First-principles data

compound & symmetry & case & method & remark & surface energy γ [J/m^2] \\
\hline
AlGaInAs$_3$ (100) surface & Imm2, no. 44 & 8.2 Å thick & DFT-PBEsol & - & 0.7 \\
PbCdSSe (11$\bar{2}$0) surface & R3m, no. 160 & 4.1 Å thick & vdW-DF-C09 & doubtful: it includes the strain energy of another functional's geometry & 0.5 \\